Simulation summary

CaRu2S4O2 [C2] was studied in DFT-PBEsol (remark: doubtful: the cell and its end members may not have kept one structure), where its energy of mixing from CaRu2O6 and CaRu2S6 in the P-31m structure equals 113.9 meV/atom.